DFT results

Within PBEsol, harmonic, KNa2AgBr4 (I-4m2) (element: Ag) is found to have a lowest Γ-point optical phonon frequency (PBEsol, negative if imaginary) of -19 cm-1, a highest Γ-point phonon frequency without LO-TO splitting (PBEsol) of 194 cm-1, a PBEsol frequency of the softest cell-doubling mode (negative values denote imaginary modes) of -23 cm-1, a largest imaginary phonon frequency from PBEsol (shown as negative, 0 if none) of -23 cm-1 and a maximum phonon frequency (PBEsol) of 213 cm-1.
Within r2SCAN+rVV10, NaCuS (Cmcm) is found to have a density of 3.47 g cm⁻³, an energy relative to the most stable decomposition products of 76 meV atom⁻¹ and a cohesive energy E_c of 3.51 eV/atom.